DFT results

| Compound | Symmetry | System | Theory | Remark | Result |
|---|---|---|---|---|---|
| α-Al2O3 | No. 167 | Zr dopant on an Al site, q = -1, S = 1, approximate C3 symmetry | hybrid DFT (HSE06) | - | net spin magnetization summed over all Al sites 0.11 electrons; net spin magnetization summed over all O sites 0.57 electrons; net spin magnetization summed over all Zr sites 1.32 electrons |
| monoclinic HfO2 | - | Al–H complex (Al_Hf–H_i), charge state +1, total spin 1/2, approximate point group C1 | r2SCAN on HSE06 geometries | a lower, rearranged state exists | net spin magnetization summed over all Al sites 0.00 electrons; net spin magnetization summed over all H sites 0.00 electrons; net spin magnetization summed over all Hf sites -0.03 electrons; net spin magnetization summed over all O sites 1.03 electrons |
| w-AlN | - | N self-interstitial, -2 charge state, S = 1/2, symmetry close to Cs | PBEsol on HSE06 geometries | this charge is never the stable one | net spin magnetization summed over all Al sites 0.10 electrons; net spin magnetization summed over all N sites 0.90 electrons |
| diamond cubic Si | No. 227 | Al–O complex (Al_Si–O_i), 0 charge state, S = 1/2, symmetry close to Cs | PBEsol on HSE06 geometries | this charge is never the stable one; probably depends on the cell's size; sensitive to the k-mesh | net spin magnetization summed over all Al sites 0.07 electrons; net spin magnetization summed over all O sites 0.01 electrons; net spin magnetization summed over all Si sites 0.92 electrons |
| β-Si3N4 | No. 176 | Al dopant on a Si site, 0 charge state, S = 1/2, symmetry close to Cs | r2SCAN on HSE06 geometries | - | net spin magnetization summed over all Al sites 0.00 electrons; net spin magnetization summed over all N sites 1.01 electrons; net spin magnetization summed over all Si sites -0.01 electrons |
| Ga1 In1 O4 Zn1 | No. 10 | Al–Zn complex (Al_Ga–Zn_Ga), Ga and Zn arranged in rows, 0 charge state, total spin 1/2, symmetry close to Cs | r2SCAN on HSE06 geometries | - | net spin magnetization summed over all Al sites -0.01 electrons; net spin magnetization summed over all Ga sites 0.00 electrons; net spin magnetization summed over all In sites 0.00 electrons; net spin magnetization summed over all O sites 0.96 electrons; net spin magnetization summed over all Zn sites 0.05 electrons |
| N2 O1 Si2 | No. 36 | Al dopant on a Si site, charge state 0, total spin 1/2, approximate point group C1 | hybrid DFT (HSE06) | - | net spin magnetization summed over all Al sites -0.01 electrons; net spin magnetization summed over all N sites 0.94 electrons; net spin magnetization summed over all O sites 0.07 electrons; net spin magnetization summed over all Si sites 0.00 electrons |
| hexagonal GaN | - | Al–N complex (Al_Ga–N_i), charge state 0, total spin 1/2, approximate point group C1 | hybrid DFT (HSE06) | - | net spin magnetization summed over all Al sites 0.01 electrons; net spin magnetization summed over all Ga sites 0.06 electrons; net spin magnetization summed over all N sites 0.93 electrons |
| alpha-quartz SiO2 | P3221 | Al on Si's site, charge +1, spin 1, about C2 symmetry | DD-PBE0 on HSE06 geometries | HSE06, which gave the structure, may spread the hole too far | net spin magnetization summed over all Al sites -0.02 electrons; net spin magnetization summed over all O sites 2.04 electrons; net spin magnetization summed over all Si sites -0.03 electrons |